{"compound": "MoO3", "system": "sheet, -2% biaxial strain in its plane", "method": "r2SCAN", "thickness t measured between outermost atomic centres [Å]": 6.440, "min. O–1NN distance [Å]": 1.670, "d_max from O to its first coordination shell [Å]": 1.913}
{"compound": "GaS", "system": "2D sheet", "method": "PBEsol", "thickness t measured between outermost atomic centres [Å]": 4.654, "cell length a [Å]": 3.585}
{"compound": "MgAl2H8", "system": "2D sheet, +1% biaxial strain in its plane", "method": "r2SCAN", "thickness t measured between outermost atomic centres [Å]": 6.683, "min. Al–1NN distance [Å]": 1.574, "d_max from Al to its first coordination shell [Å]": 1.626}
{"compound": "GePH6F", "system": "2D sheet", "method": "r2SCAN", "remark": "doubtful", "thickness t measured between outermost atomic centres [Å]": 3.166, "cell length a [Å]": 5.195}
{"compound": "ordered AlSe0.5S0.5", "system": "2D sheet", "method": "PBEsol", "thickness t measured between outermost atomic centres [Å]": 4.837, "cell length a [Å]": 3.629, "mean bond length between the Al site and its 4 nearest neighbours [Å]": 2.431}
{"compound": "CaH2O2", "system": "2D sheet, +3% biaxial strain in its plane", "method": "PBE", "thickness t measured between outermost atomic centres [Å]": 4.143, "min. O–1NN distance [Å]": 0.970, "d_max from O to its first coordination shell [Å]": 0.970}
{"compound": "ordered TiSe0.25S1.75", "system": "2D sheet, -1.5% uniaxial strain along a shortest lattice vector", "method": "PBEsol", "thickness t measured between outermost atomic centres [Å]": 3.066}
{"compound": "ZnH2O2", "system": "2D sheet", "method": "PBE", "thickness t measured between outermost atomic centres [Å]": 4.004, "cell length a [Å]": 3.237, "mean bond length between the Zn site and its 6 nearest neighbours [Å]": 2.135}